Calculated properties

crystal & symmetry & case & theory & lattice constant a [Å] & c-axis length [Å] & volumetric mass density [g/cc] & ⟨d$_{NN}$⟩ [Å] & shortest Ga–neighbor distance in the first coordination shell [Å] & longest Ga–neighbour distance in the first coordination sphere [Å] \\
\hline
In$_3$Ga$_3$Al$_2$As$_8$ & P3m1, trigonal & +1.2% biaxial strain in the (0001) plane & PBE & 4.219 & 27.37 & 4.750 & 2.542 & 2.507 & 2.564 \\